Computed values

ThNbN3 (Pm-3m) by DFT (r2SCAN) → volume 13 Å³ per atom
Rb2Zn3Te4 (Ibam) by HSE06 with spin-orbit coupling → excess of the least direct gap over the band gap with spin-orbit coupling in HSE06 0.00 eV
cadmium monochloride (Immm, orthorhombic) by r2SCAN+rVV10 (remark: without LO-TO splitting) → top optical phonon 229 cm⁻¹
NaLaGeI6 (P312, trigonal) by r2SCAN+rVV10 → net moment 0.0 μB per atom
Li3NiMoO5 (P-1) by r2SCAN+U → energy of formation -2.0 eV per atom
Be2W2BN5 (R3m, rhombohedral) by r2SCAN, averaged at 300 K → mean hole mass 0.54 mₑ
cesium hexachlorohafnate (P-3m1, trigonal) by hybrid DFT (HSE06) → net moment 0.0 μB per atom
CsHfIO6 (Imma, orthorhombic) by DFT (r2SCAN) → density 6.19 g/cm³, energy above competing phases 50 meV/atom, cohesive energy 4.60 eV/atom
HfSiTe4 (C2/m) by hybrid DFT (HSE06) → theoretical least direct gap 0.82 eV
Tl2SeI2Br4 (I4/m, tetragonal) by r2SCAN+rVV10 → static permittivity 18
K3TlF4 (R3m, rhombohedral) by DFT (r2SCAN) → volume 20 Å³ per atom
Fe8C (I4/mmm, tetragonal) by DFT (r2SCAN) → spin polarisation of the current 48 %, lowest plasma frequency of any direction 4.23 eV, highest plasma frequency of any direction 4.62 eV, resistivity times mean free path 12.5 10⁻¹⁶ Ω m², resistivity times mean free path, along the best axis 11.8 10⁻¹⁶ Ω m², resistivity times mean free path, along the worst axis 12.9 10⁻¹⁶ Ω m²
SrLuScO4 (Cmc2_1, orthorhombic) by DD-r2SCANH with spin-orbit coupling → excess of the least direct gap over the band gap by DD-r2SCANH 0.11 eV
Rb2LiNiH6 (P-3m1, trigonal) by DFT (r2SCAN) → energy of formation -0.3 eV per atom
LiTaSi2O7 (P2_1, monoclinic) by DFT (r2SCAN) → electronic permittivity by r2SCAN 2.97
zircon-type NbBO4 by Boltzmann equation in r2SCAN → share of the lattice thermal conductivity that is tunnelling between modes at 300 K by the Boltzmann equation in r2SCAN 1 %, mean lattice thermal conductivity at 300 K by the Boltzmann equation in r2SCAN 38.28 W/(m K), ratio of the best direction's lattice thermal conductivity to the worst's at 300 K by the Boltzmann equation in r2SCAN 1.33, lattice thermal conductivity in its worst direction at 300 K by the Boltzmann equation in r2SCAN 34.53 W/(m K), mean width of the phonons, as a share of their frequency, at 300 K by the Boltzmann equation in r2SCAN 0.7 %, lattice thermal conductivity in r2SCAN at 300 K in grains of 20 nm 9.7 W/(m K)
Rb2UTiO6 (R3m, rhombohedral) by r2SCANh → energy of formation -3.0 eV per atom
Ca3GaN3 (Imm2, orthorhombic) by DFT (r2SCAN) → largest coupling k² of a plate's longitudinal thickness vibration 1.2 %, largest longitudinal piezoelectric strain coefficient d 6.8 pC/N, largest longitudinal piezoelectric stress coefficient 0.42 C/m², largest longitudinal piezoelectric voltage coefficient g 57.5 mV m/N, hydrostatic piezoelectric coefficient 1.1 pC/N, largest piezoelectric shear coefficient of any cut 14.2 pC/N
KBrCl2 (Pbca, orthorhombic) by r2SCAN+rVV10 → energy above competing phases -45 meV/atom
TlAgSe (P4/nmm, tetragonal) by r2SCAN+rVV10 → hole mass in the heaviest direction 2.54 mₑ, holes' distance to the next band at their edge 1.09 eV, electrons' least distance to the next band, among the states near their edge 1.89 eV, holes' least distance to the next band, among the states near their edge 0.48 eV, mean mass of the heavier carrier 0.56 mₑ, contrast between the electrons' and the holes' directions 3.1
strontium zincate (Pnma, orthorhombic) by DFT (r2SCAN) → hole mass in the heaviest direction 44.07 mₑ, holes' distance to the next band at their edge 0.01 eV, electrons' least distance to the next band, among the states near their edge 1.27 eV, holes' least distance to the next band, among the states near their edge 0.00 eV
Dy3CuGeS7 (P6_3, hexagonal) by DFT (r2SCAN) → volume 20 Å³ per atom
TlPb3Se3F (P3m1, trigonal) by r2SCAN with spin-orbit coupling → Rashba coefficient of the valence edge in r2SCAN 1.78 eV Å, valley splitting of the valence edge in r2SCAN 0.000 meV
Mo3Al2C (P4132) by DFT (r2SCAN) → spin polarisation of the current, negative for the minority spin 0.0 %, lowest plasma frequency of any direction 2.16 eV, highest plasma frequency of any direction 2.16 eV, resistivity times mean free path 23.9 10⁻¹⁶ Ω m², resistivity times mean free path, along the best axis 23.9 10⁻¹⁶ Ω m², resistivity times mean free path, along the worst axis 23.9 10⁻¹⁶ Ω m²